1. orthorhombic Co1 Fe1 Ni1 (Imm2, No. 44), (010) surface plane, film 8.8 angstroms in thickness: EAM (force field) surface energy 1.85 J/m²
2. monoclinic KHS (potassium bisulfide) (P2_1/m, No. 11), (010) surface plane, film 9.7 angstroms in thickness: PBE+D3 (remark: doubtful: it includes the strain energy of another functional's geometry) surface energy 0.33 J/m²
3. monoclinic Cd3 Hg1 Te4 (Cm, No. 8), (010) surface plane, film 11.5 angstroms in thickness: PBEsol surface energy 0.21 J/m²
4. tetragonal Bi1 Na3 O4 (I-42m, No. 121), (100) surface plane, film 10.5 angstroms in thickness: LDA (remark: doubtful: it includes the strain energy of another functional's geometry) surface energy 0.86 J/m²
5. trigonal Ca1 Ga1 Ge1 H1 (P3m1, No. 156), (11-20) surface plane, film 6.2 angstroms in thickness: r²SCAN surface energy 0.89 J/m²
6. orthorhombic Hf2 Mo1 Pb2 Zr1 (Immm, No. 71), (001) surface plane, film 15.1 angstroms in thickness: r²SCAN+SOC (remark: doubtful: it includes the strain energy of another functional's geometry) surface energy 0.60 J/m²
7. alpha-CTa2, (11-20) surface plane, film 7.7 angstroms in thickness: r²SCAN (remark: doubtful: it includes the strain energy of another functional's geometry) surface energy 3.69 J/m²
8. FeSi-type osmium monosilicide (P2_13, No. 198), (001) surface plane, film 4.8 angstroms in thickness: PET-MAD-S 1.6 (machine-learned potential) surface energy 2.82 J/m²
9. tetragonal Co1 Hf1 Ni1 Si2 (I-4m2, No. 119), (100) surface plane, film 5.6 angstroms in thickness: PBE surface energy 2.33 J/m²
10. tetragonal N4 Ti3 Zr1 (P4/mmm, No. 123), (110) surface plane, film 10.8 angstroms in thickness: PBE (remark: doubtful: it includes the strain energy of another functional's geometry) surface energy 1.18 J/m²
11. epsilon-Ag3Sn (Pmmn), (100) surface, 4.8 Å film: PET-OMat-S (machine-learned potential) surface energy 0.54 J/m²
12. tetragonal As1 Cu1 Si1 Zr1 (P4/nmm, No. 129), (100) surface plane, film 7.3 angstroms in thickness: LDA surface energy 1.94 J/m²
13. rhombohedral ZnSiN2 (zinc silicon nitride) (R3m, No. 160), (11-20) surface plane, film 4.6 angstroms in thickness: PBEsol surface energy 1.54 J/m²
14. orthorhombic Ta1 W1 (Cmmm, No. 65), (100) surface plane, film 6.4 angstroms in thickness: PET-OMat-S (machine-learned potential) surface energy 3.31 J/m²
15. zinc-blende MgSe (F-43m), (110) surface, 8.4 Å film: PBEsol surface energy 0.50 J/m²
16. rhombohedral As1 Sb1 Sn1 Zn1 (R3m, No. 160), (11-20) surface plane, film 10.6 angstroms in thickness: r²SCAN surface energy 0.54 J/m²
17. monoclinic Co1 Pd1 (C2/m, No. 12), (100) surface plane, film 4.4 angstroms in thickness: PBE surface energy 1.54 J/m²
18. hexagonal N3 Nb1 Ta2 (P-62m, No. 189), (10-10) surface plane, film 9.0 angstroms in thickness: PBEsol surface energy 3.58 J/m²
19. cubic HfOS (hafnium oxysulfide) (P2_13, No. 198), (001) surface plane, film 5.7 angstroms in thickness: PW91 (remark: doubtful: it includes the strain energy of another functional's geometry) surface energy 1.33 J/m²
20. monoclinic Ag1 In1 (C2/m, No. 12), (100) surface plane, film 14.4 angstroms in thickness: WC (remark: doubtful: it includes the strain energy of another functional's geometry) surface energy 0.73 J/m²
21. rhombohedral Cs2 F1 H1 (R-3m, No. 166), (11-20) surface plane, film 6.6 angstroms in thickness: PBE surface energy 0.22 J/m²
22. trigonal Mn1 S2 Zn1 (P3m1, No. 156), (11-20) surface plane, film 5.8 angstroms in thickness: LDA (remark: not the ground state; doubtful: it includes the strain energy of another functional's geometry) surface energy 0.66 J/m²
23. orthorhombic Ba1 Sr1 (Cmmm, No. 65), (010) surface plane, film 6.7 angstroms in thickness: revPBE+D3(BJ) (remark: doubtful: it includes the strain energy of another functional's geometry) surface energy 0.45 J/m²
24. hexagonal Ge2 Pd6 Si1 (P-62m, No. 189), (10-10) surface plane, film 17.4 angstroms in thickness: LDA (remark: doubtful: it includes the strain energy of another functional's geometry) surface energy 1.64 J/m²
25. Ga4PAs2Sb (Cm), (010) surface, 8.2 Å film: PET-OMat-S (machine-learned potential) surface energy 0.50 J/m²
26. α-alane (aluminium hydride), (11-20) surface plane, film 4.5 angstroms in thickness: r²SCAN+D3(BJ) (remark: doubtful: it includes the strain energy of another functional's geometry) surface energy 0.75 J/m²
27. orthorhombic Si4 Ti1 Zr1 (F222, No. 22), (110) surface plane, film 8.6 angstroms in thickness: LDA (remark: doubtful: it includes the strain energy of another functional's geometry) surface energy 2.31 J/m²
28. MnP-type tungsten monophosphide (Pnma, No. 62), (100) surface plane, film 14.2 angstroms in thickness: LDA surface energy 2.66 J/m²
29. L11 CoPt (R-3m, No. 166), (11-20) surface plane, film 5.3 angstroms in thickness: LDA (remark: doubtful: it includes the strain energy of another functional's geometry) surface energy 2.80 J/m²
30. HfZrS4 (P21/m), (010) surface, 7.5 Å film: PET-OMAD-S (machine-learned potential) surface energy 0.87 J/m²
31. Mo3InTe3 (P63/m), (0001) surface, 9.1 Å film: PBEsol surface energy 0.95 J/m²
32. α-MoSi2 (I4/mmm), (001) surface, 11.8 Å film: PET-OMat-S (machine-learned potential) surface energy 2.12 J/m²